{"compound": "InGaZnO4 in a low-density amorphous state at 5.24 g/cm³", "system": "Zn atom (bonded to 5 O; 3.25 Å from the defect) at an O vacancy holding two H (charge +2; as one H on metal and a hydroxyl; the missing O was bonded to 2 Ga and 2 Zn; nearest metals Ga at 1.8 Å, Ga at 1.9 Å, Zn at 2.6 Å, Zn at 3.4 Å and Zn at 3.6 Å)", "method": "r²SCAN", "remark": "such values missed their lab check; a learned potential made the glass; includes a lasting rearrangement of the glass", "nuclear quadrupole coupling constant C_Q of ⁶⁷Zn [MHz]": 8.8, "EFG asymmetry parameter η": 0.42}
{"compound": "a-In–Ga–Zn–O with cation ratio In:Ga:Zn = 1:3:6", "system": "Zn atom (bonded to 4 O at 1.97 to 2.03 Å), defect-free, quenched sample 3", "method": "r²SCAN with semicore states", "remark": "such values missed their lab check; a learned potential made the glass", "nuclear quadrupole coupling constant C_Q of ⁶⁷Zn [MHz]": 18.4}
{"compound": "In-Zn-O in the amorphous phase (In:Zn at. ratio 1:3)", "system": "Zn atom (bonded to 3 O and 1 H; to 4 O without the defect; 1.75 Å from the defect) at an O vacancy holding one H (charge +1; as H on metal; the missing O was bonded to 4 Zn; nearest metals Zn at 1.7 Å, Zn at 2.0 Å, Zn at 2.4 Å, Zn at 2.6 Å and Zn at 3.4 Å)", "method": "HSE06 on r²SCAN geometries", "remark": "such values missed their lab check; a learned potential made the glass; includes a lasting rearrangement of the glass; the sign means little, as η is near 1", "nuclear quadrupole coupling constant C_Q of ⁶⁷Zn [MHz]": -13.8}
{"compound": "amorphous In-Ga-Zn oxide (In:Ga:Zn = 1:1:4)", "system": "Zn atom (bonded to 4 O at 1.85 to 2.25 Å), defect-free, quenched sample 2", "method": "r²SCAN with semicore states", "remark": "such values missed their lab check; a learned potential made the glass", "nuclear quadrupole coupling constant C_Q of ⁶⁷Zn [MHz]": 35.2}
{"compound": "a-In–Ga–Zn–O with cation ratio In:Ga:Zn = 2:1:1", "system": "Zn atom (bonded to 4 O at 1.92 to 2.16 Å), defect-free, quenched sample 2", "method": "HSE06 on r²SCAN geometries", "remark": "such values missed their lab check; a learned potential made the glass; the sign means little, as η is near 1", "nuclear quadrupole coupling constant C_Q of ⁶⁷Zn [MHz]": -27.3}
{"compound": "amorphous In-Ga-Zn oxide (In:Ga:Zn = 3:1:1)", "system": "Zn atom (neighbours O at 2.04, 2.08, 2.11 and 2.13 Å; H at 1.67 Å; nearest metal Zn at 2.92 Å; 1.67 Å from the defect) at interstitial H (charge -1; as H on metal; nearest metals Zn at 1.7 Å, In at 1.9 Å, In at 3.0 Å, In at 3.3 Å and Ga at 3.4 Å)", "method": "r²SCAN", "remark": "such values missed their lab check; a learned potential made the glass; usually not the lowest form at this charge", "nuclear quadrupole coupling constant C_Q of ⁶⁷Zn [MHz]": 18.8, "EFG asymmetry parameter η": 0.79}